Task: estimate the optB88-vdW//rev-vdW-DF2 result for breakdown of MoO(C6H6) already adsorbed on molybdenum (111) into MoO* and C6H6* (remark: this method puts whole depositions too far uphill).
Answer: reaction energy for separately adsorbed reactants and products 0.23 eV

Q: What does optB88-vdW//rev-vdW-DF2 give for the surface dissociation step CHCCHC(ad) → 2 CHC(ad) on ruthenium(10-11) (remark: not checked against measurements)?
A: The reaction energy for separately adsorbed reactants and products is -0.16 eV.